When isolated rhenium adatom on an unsupported 2H-MoS2 monolayer is calculated with r2SCAN+rVV10+SOC (remark: the same atoms are lower as another defect; such values missed their lab check), the (0/-1) CTL above the VBM is 1.50 eV, the (0/-1) CTL below the CBM is 0.23 eV and the (0/-1) charge transition level relative to the vacuum level is -4.62 eV.

When InSb (space group F-43m) doped with 2.3×10²⁰ cm⁻³ Ge occupying 1.56% of the Sb sublattice (ordered neutral dopants, r2SCAN+rVV10 lattice parameters of the pristine host, spin-orbit coupling neglected) is calculated with LAK on r2SCAN geometries (remark: the same calculation in HSE06 missed its lab check), the energy upshift ΔE of the fundamental absorption edge is 0.247 eV, the m*h,opt is 0.374 mₑ and the unscreened Drude plasma energy is 0.912 eV.

We ran r2SCAN ΔSCF on r2SCAN+rVV10 geometries on a surface O atom (bonded to 3 La, and to Hf of the adsorbate; 1.0 Å below the adsorbate-free surface's top heavy atom) beside the adsorbed product of the step O-Hf(C5H5)(NMe2)2* + H2O → O-Hf(C5H5)(NMe2)(OH)* + HNMe2 (earlier: HfCp(NMe2)3 binds at O-H and loses NMe2 as HNMe2) on hydroxylated hexagonal La2O3(0001) with a surface OH concentration of 10.0 × 10¹⁴ cm⁻² (coverage 0.83 × 10¹⁴ cm⁻²) (remark: its lab check passed, but had no case like this; one of several forms of this termination; the surface is metastable, as it has a lower form; the substrate's O line converged slowly; the product may have lower forms) and found that its initial-state contribution to the substrate-referenced oxygen 1s binding-energy shift is 0.23 eV.

When a surface Si atom (bonded to Si and 4 Ti, and to Ta of the adsorbate; level with the adsorbate-free surface's top heavy atom) beside intact adsorbed Ta(NtBu)(NEt2)3 on clean (001) face of TiSi2 in the C54 structure (coverage 0.64 × 10¹⁴ cm⁻²) is calculated with r2SCAN on r2SCAN+rVV10 geometries (remark: the thin slab distorts; the surface is metastable, as it has a lower form; partly dissociated, with a bond stretched by over 18%; at best metastable, as a reacted form is lower; a bond of the surface opens), the net Bader charge of the silicon atom in the ground state is -0.74 e and the Bader charge of Si with the core hole (hole charge included) is -1.21 e.

When the reaction Rh(acac)(cod)* → Rh(cyclo[CCH2CH2CHCHCH2CH2CH])(acac)* + H* on Rh(211) precovered with 1.1 acac per nm² (1.78 nm² cell, acac: acetylacetonate, cod: 1,5-cyclooctadiene) is calculated with harmonic transition-state theory on RPBE//rev-vdW-DF2 (remark: may be too fast, as any rise to the separated fragments isn't counted), the log10 of the reactive uptake coefficient at 300 °C, excluding site blocking by the layer is -10.7.

We ran BEEF-vdW on rescaled rev-vdW-DF2 geometries on outward N diffusion at Cu(100) (5.1 at./nm² of adsorbed N (3 per simulation cell), weakest-bound atom migrating from the deeper (2.15–4.3 Å) to the shallower (≤ 2.15 Å) subsurface region, most stable site in each, others as surface spectators) (remark: not checked against measurements) and found that its overall barrier height excluding zero-point energy is 0.96 eV.

When interstitial Te in zinc-blende CdTe in F-43m (net spin 0 μB at charge +2 and 1 μB at charge +1) is calculated with HISS + one-dimensional multiphonon theory with HSE06 coupling (remark: the same atoms are lower as another defect; one vibration describes it poorly; such values missed their lab check badly, and real capture can be far faster), the hole capture cross section by direct multiphonon emission at 300 K for the defect in charge state +1 is 5.1e-24 cm².

When an In atom (bonded to 5 O at 2.08 to 2.19 Å) in amorphous In-Ga-Zn oxide (In:Ga:Zn = 2:1:2) (defect-free, quenched sample 6) is calculated with HSE06 on r2SCAN geometries (remark: such values missed their lab check, which had only other elements; a learned potential made the glass), the quadrupole coupling constant C_Q of ¹¹⁵In is -57 MHz.

We ran DFT (r2SCAN) on a Zn atom (bonded to 4 O; 3.55 Å from the defect) at interstitial H (charge -1; as H on metal; nearest metals Zn at 1.6 Å, Zn at 2.4 Å, In at 2.7 Å, In at 3.3 Å and In at 3.4 Å) in amorphous indium zinc oxide with an atomic In:Zn ratio of 2:1 (remark: such values missed their lab check; a learned potential made the glass; usually not the lowest form at this charge; the sign means little, as η is near 1) and found that its ⁶⁷Zn NQCC (C_Q) is 20.0 MHz and its η (EFG) is 0.97.

When the gas-phase ligand exchange SiH(N(CH3)2)3 + Al(CH3)3 → SiH(CH3)(N(CH3)2)2 + Al(N(CH3)2)(CH3)2 is calculated with r2SCAN-D4//ωB97X-D3(BJ) (remark: not checked against measurements; a lower saddle may exist), the H(TS) − H(separated reactants) at 298 K on the singlet (S = 0) surface is 27.0 kJ/mol.

We ran r2SCAN+rVV10 on the reaction Si-O + H2 → Si-H + H-O of one molecule with one Si-O bond in amorphous MgSiO3 (at one 1.73 Å bond picked as typical, with the attacked Si bonded to 4 O, and the leaving O to 2 Si and 1 Mg at angles of 94° and 158° to the bond, in the product) (remark: a learned potential made the glass; other bonds change too) and found that its Bader charge on the attacked Si atom is 3.12 e, its QTAIM charge of the leaving O atom is -1.52 e, its net atomic charge of the molecule's attacking H from Bader analysis is -0.72 e and its transferred-H Bader charge is 0.69 e.

We ran HSE06-D3(BJ)//r2SCAN+rVV10 on a neutral In atom on Si's site in clean Si(001)-2×1, with its top layer of P (2.36 nm² cell) (remark: its electronic state is in doubt; its k-points omit Γ, so the gap may be too wide) and found that its calculated gap of the thin slab with its surface states (with In in the fourth atomic layer (under a dimer row)) is 0.32 eV, its highest occupied level of the slab (with In in the fourth atomic layer (under a dimer row), relative to vacuum) is -6.00 eV, its lowest unoccupied level of the slab (with In in the fourth atomic layer (under a dimer row), relative to vacuum) is -5.67 eV, its calculated gap of the thin slab with its surface states (with In in the ninth atomic layer) is 0.27 eV, its highest occupied level of the slab (with In in the ninth atomic layer, relative to vacuum) is -6.04 eV and its lowest unoccupied level of the slab (with In in the ninth atomic layer, relative to vacuum) is -5.76 eV.